Compound, Space group, Case, Theory, Average outward breathing displacement of the defect's nearest neighbours [Å], Maximum host-atom displacement [Å]
CrGa2AlO6, R3, "V_Ga (q = 0) defect (site 1 of 2), 40-site supercell", r2SCAN meta-GGA, 0.137, 0.174
CsCdZn3As3, Pmm2, "V_As (q = 0) defect (next to 2 Cd and 6 Zn), 32-site supercell", r2SCAN meta-GGA, -0.291, 0.716
HfPdSi, Pnma, "Pd_Hf (q = 0) defect, 24-site supercell", r2SCAN meta-GGA, -0.017, 0.081
ScFeAl5, P4/mmm, "neutral Al vacancy (11-fold site), 28-atom cell", r2SCAN meta-GGA, -0.023, 0.131
Pd6AgSb, P4/mmm, "V_Ag (q = 0) defect, 32-site supercell", r2SCAN meta-GGA, -0.042, 0.047
MgHfPt2Sb2, Fdd2, "Hf_Pt (q = 0) defect, 24-site supercell", r2SCAN meta-GGA, 0.104, 0.436
Hf4SeS, P-6m2, "neutral Se-on-S antisite, 24-atom cell", r2SCAN meta-GGA, 0.050, 0.050
In6GaAs2Sb5, Cm, "neutral Sb-on-As antisite (next to 1 Ga and 3 In), 42-atom cell", r2SCAN meta-GGA, 0.138, 0.145
Pt7Ni5, P2/m, "neutral Ni vacancy (next to 5 Ni and 7 Pt), 24-atom cell", r2SCAN meta-GGA, -0.019, 0.081
Ti4NbNi3Ge4, Pm, "V_Ni (q = 0) defect (3-fold site), 24-site supercell", r2SCAN meta-GGA, 0.000, 0.101
La2MnAuN, P4/mmm, "V_N (q = 0) defect, 30-site supercell", r2SCAN meta-GGA, 0.023, 0.050
CuF3, P6_322, "V_Cu (q = 0) defect, 24-site supercell", r2SCAN meta-GGA, 0.164, 0.182
BaBr2F8, I-4, "neutral F vacancy (site 3 of 4), 44-atom cell", r2SCAN meta-GGA, 0.033, 0.622
Ti5CN4, I4/mmm, "V_N (q = 0) defect (site 2 of 2), 50-site supercell", r2SCAN meta-GGA, 0.096, 0.113
TiNbMo14, Cmmm, "Nb_Mo (q = 0) defect (site 3 of 6), 32-site supercell", r2SCAN meta-GGA, 0.023, 0.041
CsCuZrSe3, Cmcm, "neutral Zr-on-Cu antisite, 36-atom cell", r2SCAN meta-GGA, 0.143, 0.245
Ba2Au2Al6Si3, I4mm, "V_Al (q = 0) defect (5-fold site), 26-site supercell", r2SCAN meta-GGA, -0.009, 0.184
Ca2Pd3AuGa4, P-4m2, "Pd_Ga (q = 0) defect (site 3 of 3), 30-site supercell", r2SCAN meta-GGA, 0.066, 0.543
Rb2FeSe2O6, R-3m, "V_Se (q = 0) defect, 44-site supercell", r2SCAN meta-GGA, 0.180, 1.750
MgPd14In, P4/mmm, "neutral Pd vacancy (site 2 of 5), 32-atom cell", r2SCAN meta-GGA, -0.034, 0.047
Ta5Ti3C8, C2/m, "V_C (q = 0) defect (site 3 of 3), 32-site supercell", r2SCAN meta-GGA, 0.100, 0.142
TiPd5Sb, P4/mmm, "neutral Ti vacancy, 28-atom cell", r2SCAN meta-GGA, 0.003, 0.028
Y8Si5As, I-4, "V_Si (q = 0) defect (site 2 of 2), 28-site supercell", r2SCAN meta-GGA, 0.046, 0.143
Pd5Al6, C2/m, "Pd_Al (q = 0) defect (13-fold site), 33-site supercell", r2SCAN meta-GGA, 0.014, 0.198
Sn3Ge2, C2, "V_Sn (q = 0) defect (site 6 of 6), 30-site supercell", r2SCAN meta-GGA, -0.419, 0.643
MgPd2Zn, I4/mmm, "neutral Pd vacancy, 32-atom cell", r2SCAN meta-GGA, -0.027, 0.116
Zr2RhNiCu2In2, P-4m2, "In_Ni (q = 0) defect, 32-site supercell", r2SCAN meta-GGA, 0.142, 0.147
Al6P3AsSb2, P3m1, "P_Al (q = 0) defect (site 1 of 6), 48-site supercell", HSE06 hybrid DFT, 0.062, 0.085
Al5As4Sb, Cm, "neutral Sb vacancy, 50-atom cell", r2SCAN meta-GGA, -0.277, 0.635
La5GaAl2, I4/mcm, "V_Al (q = 0) defect, 32-site supercell", r2SCAN meta-GGA, -0.045, 0.236
Y3ZnGa3Ge2, P31m, "V_Y (q = 0) defect, 27-site supercell", r2SCAN meta-GGA, -0.060, 0.636
K2SnSe3, P-1, "V_Sn (q = 0) defect, 36-site supercell", HSE06 hybrid DFT, -0.530, 2.083